Computed values

- InRh4TiMg2 (P4/mmm): PET-OMat-S (machine-learned potential) elastic constant C44 78.97 GPa, Poisson's ratio (Hill average) 0.292, longitudinal speed of sound in a polycrystal 5.357 km/s, transverse speed of sound in a polycrystal 2.903 km/s, elastic Debye temperature 387.5 K
- Zn3Al (Cmmm): DFT-HSE06 (remark: doubtful: it relaxed to a cell whose proportions differ from the given one's by over 8%) volume 15.7 Å³/atom